Simulation summary

With LDA, we obtain for In6N2As3Sb (P3m1) (-2% uniaxial strain along [11-20]) a volume of 24 Å³/atom.

Calculations on BaAl₂SnO₆ (I4̄2m) with PBEsol yield a volume of 11 Å³/atom.

With PBE, we obtain for SrBiNO₂ (I4/mcm) (remark: doubtful) a density of states within about 0.4 eV of the Fermi level of 0.418 states/eV per atom.

Calculations on Nb₂S₂SeTe (P3m1) (P3m1 site ordering, fraction of unlike pairs = 27%) with PBE+D3(BJ) yield an energy relative to the P3m1 order with 23% unlike pairs of -3.918 meV/atom.

With PBEsol, we obtain for a 2D sheet of GeSe (+0.75% uniaxial strain along the shortest lattice vector) a lowest optical phonon at the zone centre (negative if imaginary) of 63.38 cm⁻¹.

With AM05, we obtain for Na₂Si₂O₅ (P4/mmm) a mean electron mass of 0.39 m_e.

Calculations on Tl (Fm-3m) with PBEsol yield a lattice constant a of 4.821 Å, a density of 12.11 g/cm³, a mean distance to the nearest neighbour of 3.409 Å, a shortest distance from Tl to its first shell of neighbours of 3.409 Å and a longest distance from Tl to its first shell of neighbours of 3.409 Å. Experiment gives Tl (α, hexagonal, P63/mmc) a density of 11.85 g/cm³ (293 K).

With PBEsol, we obtain for CoPt₂Al (P3m1) (P = 10 GPa) a calculated band gap of 0.0 eV.

Calculations on HgCl₂ (P4₂/nmc) with rev-vdW-DF2 yield a density of 5.367 g/cm³, a mean distance to the nearest neighbour of 2.540 Å, a lattice constant a of 4.220 Å, a lattice constant c of 9.432 Å and a mean distance from the Cl site to its 2 nearest neighbours of 2.540 Å. Experimentally, HgCl2 (orthorhombic, Pnma) has a density of 5.6 g/cm³ (298 K).

With PET-OMat-S (machine-learned potential), we obtain for In2AlAs2Sb (Imm2) (-2.4% biaxial strain in the (010) plane) an energy relative to the unstrained cell of 10.62 meV/atom and a mean in-plane stress, positive in tension of -2.397 GPa.

With PET-OMat-S (machine-learned potential), we obtain for Mg₅ZnO₆ (Cmmm) ((001) in-plane biaxial strain of +1%) an energy relative to the unstrained cell of 1.638 meV/atom and a mean in-plane stress, positive in tension of 2.639 GPa.

With PBE, we obtain for ordered ZnSe₀.₂₅Te₀.₇₅ (P3m1) a hole mass (harmonic mean over directions) of 0.203 m_e, a shear modulus (Hill average) of 22.63 GPa, a Young's modulus (Hill average) of 58.31 GPa, an elastic constant C11 of 78.06 GPa and an elastic constant C12 of 33.53 GPa.